Calculated properties

non-crystalline In-Ga oxide of metal composition In:Ga = 3:1, O atom (bonded to 1 In and 3 Ga; to 1 In and 2 Ga without the defect; 2.56 Å from the defect) at an O vacancy holding one H (charge -1; as H on metal; the missing O was bonded to 3 In and 1 Ga; nearest metals Ga at 1.7 Å, In at 1.9 Å, In at 2.4 Å, In at 2.5 Å and In at 3.6 Å)
functional: HSE06 on r²SCAN geometries
remark: such values missed their lab check; a learned potential made the glass; it may ionize in a larger cell; metals trap two of the electrons, and in HSE06 such forms are almost never as stable as charge +1
¹⁷O quadrupolar coupling constant C_Q: -4.58 MHz

Al (aluminum) (Fm-3m), substitutional Zr (Al site) at the 1/2⟨110⟩ dislocation of 60° character, slip vector 1/2⟨110⟩ on (111), line sense along ⟨110⟩, one defect per 8.5 Å of dislocation length
functional: GGA-PBEsol
dNN(Zr) in the bulk: 2.85 Å
Löwdin partial charge of Zr in bulk material: 0.06 e

Al-doped GaP (F-43m, 7.7×10²⁰ cm⁻³, 3.12% of Ga sites substituted), periodically repeated neutral dopants, lattice constants fixed at the undoped r2SCAN values, no SOC
functional: LAK on r²SCAN geometries
remark: not checked against measurements
L-valley energy relative to the conduction band minimum in the undoped host: 0.230 eV
doping-induced shift of the L valley relative to the conduction band edge: 0.020 eV
energy of the Γ valley above the CBM (undoped): 0.665 eV

the reactant complex of the gas-phase ligand exchange Ti(CH3)Cl3 + AlCl3 → TiCl4 + Al(CH3)Cl2, singlet
functional: ωB97X-D3(BJ)
entropy with respect to the infinitely separated reactants (298 K, 1 bar): -162.2 J/(mol K)
r_Cl–Al (extra reactant–reactant bond): 2.20 Å
Mayer bond order for the additional inter-reactant Cl-Al bond: 0.78
Hirshfeld charge of the first reactant fragment: 0.08 e

amorphous Ta2O5, reaction Ta-O + HCl → Ta-Cl + H-O of one molecule with one Ta-O bond, at one 1.89 Å bond picked for a low transition state, with the attacked Ta bonded to 5 O, and the leaving O to 2 Ta at an angle of 160° to the bond
functional: r²SCAN+rVV10
remark: a learned potential made the glass; the attacked bond doesn't fully break
zero-point energy correction to the reaction energy (relative to the free gas and the empty glass): 0.17 eV

(001)-oriented polar orthorhombic ZrO2 (space group Pca2_1) between short-circuited tantalum-terminated TaC(111) electrodes, 8 cation monolayers, rocksalt TaC epitaxially strained to the ferroelectric, atomically sharp interfaces, monodomain, P referenced to the Fm-3m fluorite phase
functional: PBEsol with a finer k-mesh on r²SCAN+rVV10 geometries
remark: the same calculation in HSE06 missed its lab check
electron barrier Φe at the interface with negative bound polarization charge: 0.70 eV
EC − EF at the interface that the polarisation points towards: 1.42 eV

isolated Ti adatom on Co(0001) at an A step (square microfacet)
functional: r²SCAN+rVV10
energy at the lower step edge relative to the terrace: -0.472 eV

dissociation AlH(CH3)2* → Al(CH3)2* + H* on the mixed Al/Ni-terminated NiAl(110) surface precovered with 2.4 dmap per nm², 1.64 nm² cell, dmap: 1-dimethylamino-2-propoxide
functional: harmonic transition-state theory on r²SCAN+rVV10//rev-vdW-DF2
remark: the same calculation in rev-vdW-DF2 missed its lab check on clean surfaces' barriers; the layer rearranges into a higher form than its reference, and a lower one may exist; an adsorbed state may be short-lived; the layer has a lower arrangement that the search missed; only an estimate, as no saddle converged
log10 kf(200 °C) in s⁻¹: 13.0
log10 kf(300 °C) in s⁻¹: 13.0
log10 kf(400 °C) in s⁻¹: 12.9